DFT results

| Compound | Space group | Case | Theory | Remark | Result |
|---|---|---|---|---|---|
| monoclinic CrFeCl4 | #8 | - | rev-vdW-DF2 | - | crystallographic density Dx 3.286 g/cm^3; average nearest-neighbour interatomic distance 2.417 Å; lattice constant a 6.296 Å; lattice parameter b 3.458 Å; c-axis lattice parameter 11.60 Å; conventional unit-cell parameter β 92.94 ° |
| tetragonal Ag2CoSn | #129 | +3.6% shear deformation between [001] and [110] | WC | - | calculated band-gap energy 0.00 eV |
| monoclinic Hg6Sn2Se7Te | #6 | - | r2SCAN | - | calculated band-gap energy 0.00 eV |
| B2NP | Cm | - | PBEsol | - | E_f -0.40 eV per atom |
| zinc blende SnGe | - | - | PBEsol | - | E_f 0.02 eV per atom |
| W2HfVS8 | Pmm2 | - | PBE | doubtful: it includes the strain energy of another functional's geometry | E_f -0.87 eV per atom |
| cubic stannic sulfide | #227 | - | LDA | - | average volume per atom 22.3 Å^3/atom |
| orthorhombic Bi2FeAlO6 | #25 | - | r2SCAN+rVV10 | not the ground state; doubtful: it includes the strain energy of another functional's geometry | E_f -1.96 eV per atom |
| CdHgSSe | R3m | -1% biaxial strain in the (0001) plane | PBEsol | - | strain component in the direction normal to (0001) 0.917 % |
| YInS2Cl2 | - | sheet | HSE06@PBE | doubtful | valence band maximum below the vacuum level 7.83 eV |
| rhombohedral dimolybdenum nitride | #166 | - | LDA | - | DOS near EF (about ±0.2 eV) 0.572 states/eV per atom; mean magnitude of the group velocity on the Fermi surface 4.077 10⁵ m/s |
| trigonal BeZnS2 | #156 | - | PBE | - | calculated minimum direct band gap 3.105 eV |